| formula | symmetry | case | theory | density of states within about 0.2 eV of the Fermi level [states/eV per atom] |
|---|---|---|---|---|
| V2AlN | R-3m | (11-20) surface, 8.6 Å film | DFT-r2SCAN | 0.751 |